| formula | case | theory | remark | result |
|---|---|---|---|---|
| hcp Ti(0001) / Al-terminated θ-CuAl2(110) junction | listed from the bottom up, matched at 3:1 surface cells, strained by up to 3%, close-packed rows parallel | RPBE | the same calculation in r2SCAN missed its lab check; an idealized interface | Wad of the Ti/CuAl2 interface with Ti below 2.91 J/m2 |
| cyclo[CH2CH2CH2CH2CH2CH2] adsorbed on the Si-terminated (112) surface of tetragonal WSi2 | - | rev-vdW-DF2 | - | C–C bond length in the adsorbate 1.53 angstrom |
| polar o-Hf0.5Zr0.5O2 with 6.25% of the cations replaced by Ge | (111) film at -1% biaxial strain, one quasi-random Hf15Zr15Ge2O64 cell, uniform polarization reversal with the polar and spacer layers swapping roles | r2SCAN+rVV10 | - | VTS per cation 33.26 Å3; theoretical bandgap (at the transition state) 4.7 eV |
| bare W(110) | (cyclopentadienyl)tris(dimethylamido)hafnium adsorbed on a full inhibitor layer of iodoethane (bound by EtI → C2H4* + I* + ½ H2; 2.7 per nm²), less one molecule per cell,, 1.48 nm² cell | r2SCAN+rVV10 | the inhibitors move aside, over an unknown barrier; the reference layer relaxed to a lower form | minimum interatomic distance between C of the adsorbed molecule and W of the substrate surface 2.29 angstrom; height of the precursor Hf atom above the topmost heavy atom of the undisturbed layer 2.5 angstrom; sum of the Bader net atomic charges over the adsorbed molecule -0.53 e |
| the first transition state in the aqueous cleavage of the Ga-O bond of [Ga(OH)3-OSi(OH)3]⁻ (a cluster model of a silicate of Ga) by HF with H3O⁺ | 3 further explicit waters, etchant at 1 mol/L, its parts already together, a path on which the metal first binds the new group; at this point: Ga-F forms | ωB97M-V/SMD//B3LYP-D4 | - | WBI(Ga–O_leaving) 0.62; IAO charge on the central Ga atom 1.39 e; q_IAO(leaving O) -1.00 e; Ga-F WBO (bond being formed) 0.12 |
| Zn-Hf codoped zincblende GaN with 4.17% and 4.17% of the cations replaced, respectively | stress-free, one quasi-random Ga44Zn2Hf2N48 cell | r2SCAN+rVV10 | - | mean Bader net atomic charge on gallium 1.65 e; mean Bader net atomic charge on hafnium 2.33 e; mean Bader net atomic charge on zinc 1.10 e; mean Bader net atomic charge on nitrogen -1.66 e |
| amorphous InGaZnO4 of low density (4.75 g/cm³) | O atom (bonded to 2 In and 2 Ga; 3.91 Å from the defect) at interstitial H (charge -1; as H on metal; nearest metals Ga at 1.6 Å, In at 2.9 Å, Zn at 2.9 Å, In at 3.1 Å and Zn at 3.1 Å) | HSE06 on r2SCAN geometries | such values missed their lab check; a learned potential made the glass; the structure isn't a minimum in HSE06; usually not the lowest form at this charge; includes a lasting rearrangement of the glass | C_Q(¹⁷O) -3.56 MHz |
| the aqueous cleavage of the Ge-H bond of GeH(GeH3)2-H (a cluster model of germanium) by water (helped by H3PO4) | 3 further explicit waters, etchant at 1 mol/L, direct path with no adduct | LC-ωPBE-D3(BJ)/SMD//B3LYP-D4 | this method missed its lab check | activation free energy ΔG‡ for Ge–H scission with Ge–O bond formation and 3 H transfers at 25 °C (referenced to infinitely separated reactants) 157.9 kJ/mol; Gibbs free energy of the product complex relative to the separated reactants at 25 °C 23.5 kJ/mol |
| Si(001)–HfO2 interface | O atom (bonded to 4 Hf at 2.03 to 2.35 Å; 3.8 Å into the amorphous HfO2 from the interface) in a stack | HSE06 ΔSCF | atoms' shifts narrowly missed their lab check; one small model of the interface | oxygen 1s binding energy minus its average over the interior of the amorphous HfO2 layer 0.07 eV |
| dissociation of gaseous LuCl into Lu and Cl atoms | - | r2SCAN-D4//ωB97X-D3(BJ) | not checked against measurements; includes a large, rough spin-orbit shift; an atom's spin-orbit lowering may be too small | bond dissociation energy at 0 K 5.49 eV |
| H/Ru(0001) (1 ML, fcc hollow) | C atom (in CH4, which has no bond to the surface; bonded to 4 H) of reacted AlMe2(OiPr) (split into C4H10AlO (on Ru) and CH4 (with H from the slab, with no bond to the surface)), coverage 0.99 per nm² | r2SCAN+rVV10 | other products may be lower | d(C–H) 1.09 angstrom; vertical position with respect to the top non-H surface atom prior to adsorption 3.9 angstrom |
| reaction Ir(acac)3* → Ir(CH3C(O)CC(CH3)O)(acac)2* + H* on Ir(111) precovered with 5.0 O per nm² | 1.61 nm² cell, acac: acetylacetonate | optB88-vdW//rev-vdW-DF2 | the same calculation in rev-vdW-DF2 missed its lab check on clean surfaces' barriers; any barrier to entering the layer is left out | transition-state energy referenced to the vapour-phase reactant -0.94 eV |